Calculated properties

formula, system, theory, remark, result
amorphous HfO2 on an amorphous InGaZn4O7 substrate, added Al atom (bonded to 4 O at 1.74 to 1.82 Å; 2.3 Å into the amorphous InGaZn4O7 from the interface) at Al on Zn's site with added H (charge +2; 3.6 Å into the amorphous InGaZn4O7 from the interface) in a stack, PBEsol ΔSCF on HSE06 geometries, atoms' shifts narrowly missed their lab check; one small model of the interface, Al 2p core level to amorphous InGaZn4O7 VBM energy separation (calibrated to one measured peak) 72.92 eV
m-phase HfO2(001) contacted on both sides by Ti3AlC(001), Al atom (bonded to 1 O at 1.86 Å and 7 Ti at 2.79 to 3.07 Å; bonded to the added O; in the electrode's outer plane) at interstitial O (1.9 Å into the monoclinic HfO2(001) from the electrode's outer plane) in a stack, LAK ΔSCF on r2SCAN geometries, atoms' shifts narrowly missed their lab check; one small model of the interface; the stack's own moments are left out, "Al 2p core-electron binding energy (CEBE) from the Fermi level, with one-line calibration to experiment 72.88 eV"
Mo(110)/a-Al2O3/Mo(110), Al atom (bonded to 4 O at 1.70 to 1.82 Å; 5.2 Å into the amorphous Al2O3 from the electrode's outer plane) in a stack, LAK ΔSCF on r2SCAN geometries, "atoms' shifts narrowly missed their lab check; one small model of the interface; the stack has a lower, rebuilt form; the oxide's binding energies are probably too high", "Al 2p core-electron binding energy (CEBE) from the Fermi level, with one-line calibration to experiment 75.01 eV"